Simulation summary

* orthorhombic CaPdCu in Imma, #74: r²SCAN (remark: doubtful: it includes the strain energy of another functional's geometry) E$_f$ -0.48 eV per atom
* orthorhombic Nb$_2$MoO$_8$ in Cmm2, #35, at 5 GPa: DD-RSH-CAM calculated minimum direct band gap 3.618 eV
* Zn2SbV3O8 in R-3m: GGA-PBEsol (remark: not the ground state; without LO-TO splitting) highest Γ-point phonon frequency 593 cm⁻¹
* orthorhombic La$_3$TiO$_4$Cl$_5$ in Pnma, #62, -3% (100) biaxial strain: PET-OMat-S (machine-learned potential) strain energy E$_s$ 12.86 meV atom⁻¹, average of the two in-plane principal stresses (tension taken as positive) -3.585 GPa